Crystal  Space group  Functional  Result
FeB3  P21/m  PBEsol  density ρ 5.14 g/cm3; decomposition energy ΔEd (compound minus competing phases) 25 meV per atom; electronic DOS g(EF) 0.04 per eV per atom
MgSi5  No. 63  r²SCAN  density ρ 2.23 g/cm3; decomposition energy ΔEd (compound minus competing phases) 75 meV per atom; E_coh 4.15 eV atom⁻¹